DFT results

a learned potential, on a structure that the potential relaxed and DFT didn't run on N3SrZr2 (C2/m, monoclinic) finished: volume by a learned potential, on a structure that it relaxed and DFT didn't = 13.40 Å³ per atom, formation energy by a learned potential, on a structure that it relaxed and DFT didn't = -1.552 eV per atom, energy above rivals by a learned potential, on a structure that it relaxed and DFT didn't = 85 meV per atom